Simulation summary

formula, case, functional, remark, ⁶⁹Ga nuclear quadrupole coupling eQV_zz/h [MHz], electric field gradient asymmetry parameter, Voronoi atomic spin population ρ [electrons], s-orbital spin population in the atom's PAW sphere [electrons], net p-electron spin within the atom's projector augmented-wave sphere [electrons], atomic d spin population ρ_d (PAW sphere) [electrons]
alpha-gallium(III) nitride, "Si dopant on a Ga site next to a vacancy on the Ga sublattice (SiGa–VGa), charge 0, spin 1, about C1 symmetry, nucleus: Ga with 4 N at 1.93 to 1.95 Å, 3.89 Å from the atom with the most spin", hybrid DFT (HSE06), the ground state is unsure, 9.97, 0.79, -0.002, -0.005, -0.010, 0.010